Crystal  Symmetry  Case  Method  Remark  Principal component of A(¹⁷⁷Hf) with the smallest absolute value [MHz]  ¹⁷⁷Hf principal hyperfine coupling constant (middle by magnitude) [MHz]  Hafnium-177 hyperfine interaction tensor eigenvalue farthest from zero [MHz]
hafnia  Pca21, #29  Zr_Hf-Si_Hf, charge +1, spin 1/2, about C1 symmetry, nucleus: Hf with 7 O at 2.05 to 2.32 Å, 3.54 Å from the atom with the most spin  HSE06 hybrid DFT  the electron may be partly the host's own; the isotropic part lacks core polarization  -4.80  -5.20  -5.40